DFT results

| crystal | case | functional | remark | isotropic ⁶⁹Ga hyperfine coupling [MHz] | principal ⁶⁹Ga hyperfine value (smallest in size) [MHz] | principal ⁶⁹Ga hyperfine value (middle in size) [MHz] | principal ⁶⁹Ga hyperfine value (largest in size) [MHz] |
|---|---|---|---|---|---|---|---|
| amorphous Ga-Zn oxide (Ga:Zn = 1:2) | Ga atom (neighbours O at 1.81, 1.88 and 1.90 Å; nearest metal Zn at 2.55 Å; 2.13 Å from the defect) with the most spin in its sphere at an O vacancy holding one H (charge 0; as H on metal; the missing O was bonded to 2 Ga and 1 Zn; nearest metals Zn at 1.6 Å, Ga at 1.9 Å, Ga at 2.1 Å, Zn at 3.1 Å and Zn at 3.5 Å) | HSE06 on r²SCAN geometries | not checked against measurements; a learned potential made the glass; this method's Ga and In couplings were 30 to 70% too small in two measured radicals; the isotropic part lacks core polarization; this form is never the stable one in HSE06 | 2112 | 2025 | 2033 | 2279 |
| low-density amorphous InGaZnO4 (5.24 g/cm³) | Ga atom (neighbours O at 1.81, 1.83, 1.85 and 1.88 Å; nearest metal Ga at 3.15 Å; 4.76 Å from the defect) at an O vacancy holding one H (charge 0; as H on metal; the missing O was bonded to 2 Ga and 1 Zn; nearest metals Zn at 1.6 Å, Ga at 1.9 Å, Ga at 2.7 Å, Zn at 2.8 Å and Zn at 3.6 Å) | r²SCAN | not checked against measurements; a learned potential made the glass; this method's Ga and In couplings were 30 to 70% too small in two measured radicals; the isotropic part lacks core polarization; this form is never the stable one in HSE06 | 58.6 | 55.4 | 56.2 | 64.3 |
| amorphous Ga-Zn oxide (Ga:Zn = 5:1) | Ga atom (neighbours O at 1.84, 1.84 and 1.87 Å; nearest metal Ga at 2.69 Å; 3.18 Å from the defect) with the most spin in its sphere at an O vacancy holding one H (charge 0; as H on metal; the missing O was bonded to 3 Ga; nearest metals Ga at 1.5 Å, Ga at 2.9 Å, Ga at 3.1 Å, Ga at 3.2 Å and Ga at 3.3 Å) | HSE06 on r²SCAN geometries | not checked against measurements; a learned potential made the glass; this method's Ga and In couplings were 30 to 70% too small in two measured radicals; the isotropic part lacks core polarization; this form is never the stable one in HSE06 | 1658 | 1584 | 1589 | 1801 |
| a-Ga2O3 | Ga atom (neighbours O at 1.83 and 1.91 Å; H at 1.56 Å; nearest metal Ga at 2.70 Å; 1.12 Å from the defect) at an O vacancy with one H 2.1 Å away (charge 0; as H on metal; the missing O was bonded to 3 Ga; the metals nearest to the vacant site are Ga at 1.1 Å, Ga at 1.8 Å, Ga at 3.0 Å, Ga at 3.5 Å and Ga at 3.7 Å) | r²SCAN | not checked against measurements; a learned potential made the glass; this method's Ga and In couplings were 30 to 70% too small in two measured radicals; the isotropic part lacks core polarization; this form is never the stable one in HSE06 | 76.0 | 1.0 | -2.0 | 229 |
| amorphous oxide with a metal composition of In:Ga:Zn = 3:1:1 | Ga atom (neighbours O at 1.87, 1.91 and 1.96 Å; nearest metal Ga at 2.89 Å; 1.64 Å from the defect) with the most spin in its sphere at an O vacancy with one H 2.4 Å away (charge 0; as H on metal; the missing O was bonded to 3 In and 1 Ga; the metals nearest to the vacant site are Ga at 1.6 Å, In at 2.3 Å, In at 2.5 Å, In at 3.6 Å and Ga at 3.8 Å) | HSE06 on r²SCAN geometries | not checked against measurements; a learned potential made the glass; it may ionize in a larger cell; this method's Ga and In couplings were 30 to 70% too small in two measured radicals; the isotropic part lacks core polarization; this form is never the stable one in HSE06 | 3646 | 3589 | 3590 | 3760 |
| amorphous In-Ga-Zn oxide (In:Ga:Zn = 1:1:4) | Ga atom (neighbours O at 1.82, 1.84 and 1.88 Å; nearest metal Zn at 2.64 Å; 2.6 Å from the defect) with the most spin in its sphere at an O vacancy holding one H (charge 0; as H on metal; the missing O was bonded to 2 Ga and 2 Zn; nearest metals Ga at 1.8 Å, Zn at 1.8 Å, Zn at 2.5 Å, Ga at 2.6 Å and Zn at 3.3 Å) | LAK on r²SCAN geometries | not checked against measurements; a learned potential made the glass; it may ionize in a larger cell; the isotropic part lacks core polarization; this form is never the stable one in HSE06 | 1503 | 1434 | 1436 | 1640 |
| amorphous oxide with a metal composition of In:Ga:Zn = 1:3:2 | Ga atom (neighbours O at 1.86, 1.88 and 2.01 Å; nearest metal Zn at 2.61 Å; 2.84 Å from the defect) with the most spin in its sphere at an O vacancy holding one H (charge 0; as H on metal; the missing O was bonded to 1 In and 2 Ga; nearest metals Ga at 1.7 Å, In at 2.2 Å, Ga at 2.8 Å, Ga at 2.8 Å and Ga at 3.3 Å) | LAK on r²SCAN geometries | not checked against measurements; a learned potential made the glass; the isotropic part lacks core polarization; this form is never the stable one in HSE06 | 3618 | 3538 | 3540 | 3776 |
| amorphous Ga-Zn-O with Ga:Zn = 1:5 | Ga atom (neighbours O at 1.83, 1.89 and 1.89 Å; nearest metal Zn at 2.73 Å; 1.82 Å from the defect) with the most spin in its sphere at an O vacancy holding one H (charge 0; as H on metal; the missing O was bonded to 2 Ga and 1 Zn; nearest metals Ga at 1.8 Å, Ga at 1.8 Å, Zn at 1.9 Å, Zn at 3.3 Å and Zn at 3.4 Å) | HSE06 on r²SCAN geometries | not checked against measurements; a learned potential made the glass; it may ionize in a larger cell; this method's Ga and In couplings were 30 to 70% too small in two measured radicals; the isotropic part lacks core polarization; this form is never the stable one in HSE06 | 3072 | 2987 | 2988 | 3240 |